{"compound": "α-cristobalite SiO2(101) surface with 4.9 single silanol groups/nm²", "system": "reaction O-BMe2* + NH3 → O-BMe(NH2)* + CH4 (co-reactant's ligand exchange; following O-H* + BMe3 → O-BMe2* + CH4; the grafted B is bonded to one O of the surface), 1.63 nm² cell", "method": "rev-vdW-DF2//r2SCAN+rVV10", "remark": "not checked against measurements", "E(pre-reaction complex) − E(surface) − E(gas-phase reactant) [eV]": -0.97, "net energy change from isolated reactants to isolated products [eV]": -1.24, "E_rxn at the preferred site among those considered (non-interacting reactants to non-interacting products) [eV]": -1.38, "reaction energy ΔEr before product desorption, referenced to the separated reactants [eV]": -1.41, "energy required to desorb the gaseous product [eV]": 0.17}
{"compound": "sphalerite-structure GaN:(Ca,Sn) with 16.7 at.% Ca and 16.7 at.% Sn relative to all cations", "system": "stress-free, one quasi-random Ga32Ca8Sn8N48 cell", "method": "DFT-r2SCAN", "remark": "not checked against measurements", "ΔE vs. wurtzite (B4) [meV per formula unit]": 24.5}
{"compound": "Si-Si bond cleavage in Si(OH)3-Si(SiH3)3 (a cluster model of silicon) by HF2⁻ in aqueous solution", "system": "3 further explicit waters, etchant at 1 mol/L, associative path", "method": "LC-ωPBE-D3(BJ)/SMD//B3LYP-D4", "remark": "this method missed its lab check", "reactant-complex free energy at 25 °C, referenced to the free reactants [kJ mol⁻¹]": 14.2, "relative Gibbs energy of TS1 (Si-F formation, 25 °C, separated reactants taken as zero) [kJ mol⁻¹]": 50.2, "G_rel of the 1st intermediate (adduct, T = 25 °C, referenced to separated reactants) [kJ mol⁻¹]": 29.6, "Gibbs energy change from the separated reactants to transition state 2 (Si–Si bond scission) at 25 °C [kJ mol⁻¹]": 59.0, "relative free energy of the bond-cleaved second intermediate bearing a new group on its center (25 °C, sum of isolated reactants set to zero) [kJ mol⁻¹]": 27.0, "ΔG(TS3, 3 H transfers) vs. separated reactants at 25 °C [kJ mol⁻¹]": 33.2}
{"compound": "amorphous In-Ga-Zn oxide (In:Ga:Zn = 3:2:1)", "system": "O atom (bonded to 2 In and 1 Ga; 3.17 Å from the defect) at an O vacancy (charge +2; the missing O was bonded to 3 In and 1 Ga; nearest metals In at 2.3 Å, In at 2.4 Å, Ga at 2.4 Å, In at 2.5 Å and Ga at 3.7 Å)", "method": "LAK on r2SCAN geometries", "remark": "such values missed their lab check; a learned potential made the glass", "nuclear quadrupole coupling constant C_Q of ¹⁷O [MHz]": 4.84}
{"compound": "BN", "space_group": "F-43m", "system": "Mg on B's site next to Mg on B's site, charge 0, spin 1, about C2v symmetry, nucleus: N with 4 B at 1.54 to 1.58 Å, 2.38 Å from the atom with the most spin, mean of 4 alike", "method": "r2SCAN on HSE06 geometries", "remark": "probably depends on the cell's size", "¹⁴N NQCC [MHz]": 0.41, "integrated spin magnetization in the atom's Voronoi volume [electrons]": 0.038}
{"compound": "Ga vacancy (V_Ga) near the heterojunction of pseudomorphic Al0.5Ga0.5N with GaN(0001)", "system": "1.0 Å into the GaN from interface 1, the Ga face, (0001), of GaN against Al0.5Ga0.5N, at a site bonded to 4 N", "method": "DFT-r2SCAN", "remark": "one site in one model; shallow levels aren't counted; the defect moves or rebonds away from this site; includes a wider rearrangement of the stack", "lowest-energy charge state with the Fermi level at the GaN valence band edge [e]": 3, "stable charge state at the CBM of GaN [e]": -3}
{"compound": "reaction Al(CH3)2Cl* → Al(CH3)Cl* + CH3* on Al/Sc-terminated Al3Sc(111) precovered with 4.3 N(CH3)2 per nm²", "system": "1.16 nm² cell", "method": "RPBE//rev-vdW-DF2", "remark": "the saddle has no imaginary mode on a rigid slab; the layer rearranges into a higher form than its reference, and a lower one may exist", "apparent activation energy relative to the gas-phase reactant [eV]": 3.13, "change in apparent activation energy relative to the clean surface, both measured from the gas phase [eV]": 3.15}
{"compound": "ferroelectric orthorhombic HfO2", "system": "Mg on the Hf site next to a H interstitial defect, charge -1, C1 symmetry, atom: the defect's H, with 1 O and 1 Hf as neighbours", "method": "DFT-r2SCAN", "ωE (stiffest axis, all other atoms clamped) [cm-1]": 3544, "ν̃_E (intermediate-stiffness axis, all other atoms fixed) [cm-1]": 874, "single-atom vibrational frequency in the softest direction with all other atoms frozen [cm-1]": 658}
{"compound": "interstitial H in amorphous In-Sn-Zn oxide (In:Sn:Zn = 4:1:1)", "system": "mean over sites", "method": "HSE06 (relaxed in HSE06) + transition-state theory with r2SCAN prefactors", "remark": "a learned potential made the glass; not checked against measurements; in r2SCAN it would probably ionise first at some sites; a larger cell would probably lower r2SCAN's barrier at some sites", "log10 hopping rate [s⁻¹], easiest (lowest-Ea) H hop among metals, charge -1, 100 °C": 3.5, "log10 hopping rate [s⁻¹], easiest (lowest-Ea) H hop among metals, charge -1, 250 °C": 6.3, "log10 hopping rate [s⁻¹], easiest (lowest-Ea) H hop among metals, charge -1, 400 °C": 7.8}
{"compound": "cubic GaSb", "system": "Si on the Sb site next to Te on the Sb site, in its lowest form at each charge", "method": "DFT-HSE06", "remark": "not checked against measurements", "minimum principal component of the elastic dipole tensor for q = 0 (positive = expansive) [eV]": -3.9, "median of the three elastic dipole tensor eigenvalues for the defect with charge 0 (positive when the crystal tends to expand) [eV]": -3.9, "P1 in the 0 charge state (elastic dipole principal values ordered P1 ≥ P2 ≥ P3, positive for dilatation of the crystal) [eV]": -3.6}
{"compound": "tetragonal GeO2", "system": "Sc on the Ge site, in its lowest form at each charge", "method": "DD-r2SCAN", "remark": "not checked against measurements", "relaxation volume ΔV_rel of the 0 charge state [Å³]": 9.9}
{"compound": "In2O3 with an amorphous structure", "system": "O atom (bonded to 3 In; to 4 In without the defect; 3.14 Å from the defect) at an O vacancy holding two H (charge 0; as two H on metals; the missing O was bonded to 3 In; nearest metals In at 2.2 Å, In at 2.3 Å, In at 2.4 Å, In at 3.2 Å and In at 3.2 Å)", "method": "HSE06 on r2SCAN geometries", "remark": "such values missed their lab check; a learned potential made the glass", "nuclear quadrupole coupling constant C_Q of ¹⁷O [MHz]": 3.38}
{"compound": "4H-SiC", "space_group": "P63mc", "system": "Al on Si's site, on the hexagonal site of Si, net spin 1 μB at charge 0 and 0 μB at charge -1", "method": "DFT-HSE06", "remark": "from an extrapolated curve; such values missed their lab check", "E(q = 0, Req of q = -1) − E(q = 0, Req of q = 0) [eV]": 0.14, "HR factor, q = 0, starting at the q = -1 geometry": 1.9}
{"compound": "Ti(N(CH3)2)2Cl2 adsorbed on Si/Ti-terminated C54-TiSi2(131) (axes a < b < c)", "method": "detailed balance with unit sticking on optB88-vdW//rev-vdW-DF2", "remark": "the same calculation in rev-vdW-DF2 missed its lab check on binding energies", "log₁₀ of the desorption rate coefficient in s⁻¹ at 200 °C": -13.3, "log₁₀ of the desorption rate coefficient in s⁻¹ at 300 °C": -7.3, "log₁₀ of the desorption rate coefficient in s⁻¹ at 400 °C": -3.0}
{"compound": "a single Bi adatom at a close-packed step of Ta(110)", "method": "r2SCAN+rVV10", "remark": "the program warned about an electronic state; the slab's magnetism may be an artefact", "relative energy of the lower-edge step site (terrace = 0) [eV]": -0.760}
{"compound": "reaction Ru(CH2CHCHCH2)(PhEt)* → Ru(cyclo[C(CHCH3)CHCHCHCHCH])(CH2CHCHCH2)* + H* on Ru(10-11)", "system": "PhEt: ethylbenzene", "method": "harmonic transition-state theory on optB88-vdW//rev-vdW-DF2", "remark": "the same calculation in rev-vdW-DF2 missed its lab check on barriers; a bond is so stretched that an adsorbate may be little more than its pieces", "log10 of the backward rate constant in site⁻¹ s⁻¹ at 300 °C and unit coverages": 2.2}